Calculations on an O vacancy with added 2 H near the interface of amorphous Al2O3 on amorphous InGaZn4O7 (6.4 Å into the amorphous InGaZn4O7 from interface 1) with HSE06 hybrid DFT (remark: one site in one model; shallow levels aren't counted; the passivant doesn't stay bonded at the defect; a nearby site is lower; a lower state of another sort isn't counted; includes a wider rearrangement of the stack) yield a stable charge state at the VBM of amorphous InGaZn4O7 of 4 e and an equilibrium defect charge in the n-type limit, E_F = E_C of amorphous InGaZn4O7 of 2 e.